DFT results

Calculations on an ordered monolayer of the phosphonic acid C18H39O3P (R-PO(OH)2 → RPO3H* + ½ H2, R = octadecyl) on bare Cu(110) (3.19 molecules per nm², 2 per cell) with optB88-vdW on rev-vdW-DF2 geometries (remark: not checked against measurements; a thicker slab binds a little more weakly) yield a reaction energy per molecule relative to the uncoated surface and gas-phase molecules (negative = favorable) of -3.86 eV.

Calculations on an O atom (neighbours Ga at 1.87 Å (which has 5 O), In at 2.23 Å (6 O), In at 2.27 Å (6 O), In at 2.53 Å (4 O); 2.65 Å from the defect) at an O vacancy holding one H (charge 0; as H on metal; the missing O was bonded to 2 In and 1 Ga; nearest metals In at 2.0 Å, Ga at 2.2 Å, Ga at 2.9 Å, In at 3.3 Å and In at 3.6 Å) in amorphous In-Ga oxide (In:Ga = 3:1) with DFT (r2SCAN) (remark: a learned potential made the glass; it may ionize in a larger cell; this form is never the stable one in HSE06) yield a site-projected s spin magnetisation (PAW sphere) of 0.009 electrons and a p spin population ρ_p inside the atom's PAW sphere of 0.040 electrons.

Calculations on an ordered monolayer of the carboxylic acid C12H22O2 (R-COOH → RCOO* + ½ H2, R = undec-10-enyl) on bare Al(111) surface (1-molecule cell, 4.84 molecules/nm²) with r²SCAN+rVV10 on rev-vdW-DF2 geometries (remark: not checked against measurements; a thicker slab binds a little more weakly) yield a reaction energy per molecule relative to the uncoated surface and gas-phase molecules (negative = favorable) of -2.61 eV.

With DFT (r2SCAN), we obtain for an O atom (bonded to 2 In and 2 Zn; 2.97 Å from the defect) at an O vacancy holding one H (charge -1; as H on metal; the missing O was bonded to 3 In and 1 Ga; nearest metals In at 2.0 Å, Ga at 2.1 Å, In at 2.2 Å, In at 2.2 Å and Zn at 3.3 Å) in a-In–Ga–Zn–O with cation ratio In:Ga:Zn = 3:1:2 (remark: not checked against measurements; a learned potential made the glass; it may ionize in a larger cell; metals trap two of the electrons, and in HSE06 such forms are almost never as stable as charge +1; without the cell's charged background, about 0.2 eV higher per unit of positive charge; with the core hole its sign may differ) an initial-state O 1s core-level binding energy shift relative to the O average in the defect-free film of -0.07 eV and an initial-state contribution to the O 1s binding energy shift, referenced to the same atom with no defect present of -0.02 eV.

Calculations on a neutral P atom on N's site in bare InN(0001)-2×2 surface with In adatoms (periodic surface cell, 1.30 nm²) with r²SCAN+rVV10 (remark: this method missed its lab check; includes a rearrangement of the surface) yield a fourth-layer segregation energy, referenced to the sixth layer, negative if favourable of -0.19 eV.

Calculations on Ca substituting for Hf next to N substituting for O (Ca_Hf–N_O) in m-hafnium dioxide (charge +1, spin 1, on the O site with 3 Hf at a mean 2.08 Å, about C1 symmetry, nucleus: Ca with 6 O at 2.14 to 2.43 Å and 1 N at 2.37 Å, part of the defect, 2.37 Å from the atom with the most spin) with PBEsol on HSE06 geometries yield a quadrupole coupling constant e²qQ/h of ⁴³Ca of -2.70 MHz and a local spin population from Voronoi analysis of 0.027 electrons.

With harmonic transition-state theory on RPBE//rev-vdW-DF2, we obtain for adsorbed N₂H₄ → adsorbed NH₂NH + adsorbed H on Rh(111) bearing 2.5 Me-amd ligands per nm² (1.57 nm² cell, Me-amd: N,N'-dimethylacetamidinate) a log₁₀ of the forward rate constant k_f (s⁻¹) at 200 °C of 4.5, a log₁₀ of the forward rate constant k_f (s⁻¹) at 300 °C of 5.9, a log₁₀ of the forward rate constant k_f (s⁻¹) at 400 °C of 6.9 and a log10 of the backward rate constant in site⁻¹ s⁻¹ at 300 °C and unit coverages of 4.7.

With DFT (r2SCAN), we obtain for B migration by the interstitial mechanism in TiAlN2 [I41/amd] (on the way B takes a site of N and pushes that atom out, at the highest saddle for diffusion within the (001) plane, B next to 1 N) (remark: rough, from a coarse k-mesh) a V_rel of 12.9 Å^3.

With LC-ωPBE-D3(BJ)/SMD//B3LYP-D4, we obtain for the aqueous cleavage of the Si-N bond of Si(NHSiH3)F2-NHSiH3 (a cluster model of silicon nitride) by H2F3⁻ (3 further explicit waters, etchant at 1 mol/L, associative path) (remark: this method missed its lab check) a ΔG(INT3, adduct) vs. separated reactants at 25 °C of -22.4 kJ/mol, a free energy of the adduct INT4 relative to the isolated reactants at 25 °C of -80.0 kJ/mol and a ΔG_PC relative to isolated reactants (T = 25 °C) of -97.1 kJ/mol.

Calculations on S substituting for O (S_O) in rutile stannic oxide [P4₂/mnm, tetragonal] (total magnetic moment 0 μB for q = +2 and 1 μB for q = +1, metastable configuration at q = +2) with DD-r²SCAN (remark: one charge is never the lowest (negative U); a lower electronic state was found; one vibration describes it poorly; from an extrapolated curve; such barriers missed their lab check, and real ones can be far lower) yield a classical electron-capture energy barrier from the crossing of the configuration-coordinate curves, initial charge +2 of 0.09 eV, an electron capture barrier from Marcus theory (initial charge state +2) of 0.01 eV and a Marcus barrier for hole capture in charge state +1 of 0.13 eV.

With RPBE//r²SCAN+rVV10, we obtain for the etch step *Ge + *OH + HCl(g) → *Ge-Cl + H2O(g) (HCl turning OH into H2O; once the site has reacted with 1 HCl) on rutile-structured GeO₂ (110) surface without adsorbates (supercell cross-section 1.07 nm²) (remark: not checked against measurements; sensitive to the slab's thickness) a reaction barrier measured from the adsorbed initial state of 0.18 eV, a transition state energy E_TS referenced to the free reactants of 0.26 eV and a reverse barrier from the adsorbed products of 0.14 eV.

Calculations on the gas-phase dissociation Cr(C2Me2)(CO)4⁺ → Cr(CO)4 + MeC≡CMe⁺ (C2Me2: 2-butyne) with ωB97M-V//ωB97X-D3(BJ) (remark: not checked against measurements; far from the other functionals) yield an E_diss at 0 K of 4.08 eV.

Calculations on Zr on Mo's site in MoSi2 [I4/mmm] (rich limits set by the pure elements or spontaneous vacancies, ignoring other compounds) with RPBE on r²SCAN geometries (remark: not checked against measurements; may not be converged with the cell's size) yield a defect formation energy of dissolved Zr, Mo-rich chemical potentials, bulk Zr reference of 1.06 eV and a defect formation energy of dissolved Zr, Si-rich chemical potentials, bulk Zr reference of -0.33 eV.

Calculations on the reaction Zn-O + H2 → Zn-H + H-O of one molecule with one Zn-O bond in InGaZnO₄ glass (at one 1.99 Å bond picked for a low product, with the attacked Zn bonded to 4 O, and the leaving O to 1 Ga, 1 Zn and 1 In at angles of 100° and 116° to the bond, in the product) with r²SCAN+rVV10 (remark: a learned potential made the glass; other bonds change too; reducing the cations instead may be far more favourable) yield a distance between the attacked Zn and the leaving O of 3.01 Å, a Zn–H distance (attacked atom to the molecule's attacking atom) of 1.68 Å, an interatomic distance between the reacting molecule's attacking H and the migrating H of 1.53 Å and a leaving O–transferred H separation of 0.98 Å.

Calculations on the reaction PHC(CH3)3* → PH* + H* + CH2C(CH3)2(g) (β-hydride elimination; the group's β H atom goes to a surface As atom that is three or more bonds from its site) at two bonded surface atoms (Ga-PHC(CH3)3 and As-H) on otherwise clean GaAs(110) (1.35 nm² cell) with transition-state theory on ωB97M-V//r²SCAN+rVV10 (remark: not checked against measurements; a higher saddle may lie on the way) yield a log k (base 10, s⁻¹), 400 °C of -7.0, a log k (base 10, s⁻¹), 550 °C of -3.3 and a log k (base 10, s⁻¹), 700 °C of -0.6.

With HSE06 ΔSCF, we obtain for a Ga atom (bonded to 3 N at 1.91 to 1.93 Å and 1 O at 2.03 Å; bonded to the added O; 1.0 Å into the GaN from the interface at the Ga face (0001) of GaN) at an N vacancy with added O (charge +1; 1.6 Å into the GaN from the interface at the Ga face (0001) of GaN) in a stack of coherently strained Al₀.₂₅Ga₀.₇₅N on GaN(0001) (remark: atoms' shifts narrowly missed their lab check; one small model of the interface; the alloy is an ordered stand-in) a Ga 2p core-level shift (CLS) from the mean binding energy inside the GaN in the absence of the defect of 0.99 eV.